First-principles data

With HSE06@PBE, we obtain for NaTaN2 (space group #166) a theoretical direct band gap of 3.167 eV.

Calculations on NbMoPt6 (space group #187) with WC yield a density of states within about 0.2 eV of the Fermi energy of 0.589 states/eV per atom.

With DFT-PBE, we obtain for Ni3AgCu2Bi2 (space group #25) a density of states within about 0.2 eV of the Fermi energy of 0.623 states/eV per atom.

Calculations on MgCdZnO3 (space group P3m1) with PET-OMAD-S (machine-learned potential) yield a V/N of 13.2 Å³/atom.

With DFT-PBE, we obtain for PbSiGe2 (space group P3m1) (+1.6% biaxial strain in the (0001) plane) a lattice parameter along the a axis of 4.287 Å, a length of lattice vector c of 21.04 Å, a density of 5.661 g/cm³, an average nearest-neighbor distance of 2.562 Å, a distance from germanium to the closest atom in its first coordination shell of 2.418 Å and a largest Ge–ligand distance in the first coordination shell of 2.794 Å.

Calculations on Hf2Ti3VN6 (space group #8) with WC yield a density of states within about 0.4 eV of the Fermi energy of 0.404 states/eV per atom.

With HSE06+D3(BJ)-ATM, we obtain for SnZr2O6 (space group #5) a theoretical electronic band gap of 5.44 eV.

Calculations on Nb3V3Sn2 (space group #155) with MACE-MPA-0 (machine-learned potential) yield an enthalpy of formation of -0.11 eV per atom.